Calculated properties

transition-state theory on optB88-vdW//r²SCAN+rVV10 (no better than guessing on published processes) gives the initial uptake of tricarbonyl(trimethylenemethane)ruthenium with no inhibitor on Cu(100), with half a layer of Cl in fourfold hollows (c(2×2)) versus amorphous SiO2 with 4.1 OH per nm² (gas-phase precursor at a pressure of 10 Pa) (remark: r2SCAN+rVV10 missed its lab check on sticking probabilities; first steps on ideal surfaces, not a film's selectivity; one patch of a glass that a learned potential made; the limits are for a further step that takes 1 s or no time; the reference surface relaxed to a lower form; the slab has a lower form; this approach missed its lab check on selectivity; uptake on Cl-covered Cu may be too high) a lower limit of log10 of the uptake rate on Cl-covered Cu over that on SiO2 (250 °C) of -11.9, a lower limit of log10 of the uptake rate on Cl-covered Cu over that on SiO2 (350 °C) of -9.7, a upper limit of log10 of the uptake rate on Cl-covered Cu over that on SiO2 (250 °C) of -9.6 and a upper limit of log10 of the uptake rate on Cl-covered Cu over that on SiO2 (350 °C) of -5.7.